{"formula": "monoclinic HfO2", "sg": "P21/c", "case": "P on Hf's site, charge +1, atom: Hf with 6 O at 1.97 to 2.24 Å, 4.0 Å from the defect", "xc": "r2SCAN", "ground-state partial charge on hafnium from Bader analysis [e]": 2.61, "Δq_Bader(Hf) relative to the pristine bulk [e]": -0.04}